Calculated properties

Within rev-vdW-DF2, the reaction H2* → 2 H* on Si-terminated TaSi2(10-12) precovered with 11.8 Si per nm² (1.53 nm² cell) is found to have a H-H distance in the transition state (breaking bond) of 1.01 Å, a magnitude of the transition state's imaginary frequency (rigid slab) of 931 cm-1, a net Bader charge on the adsorbate in the transition state of -0.34 e and a zero-point correction to the forward barrier of -0.04 eV.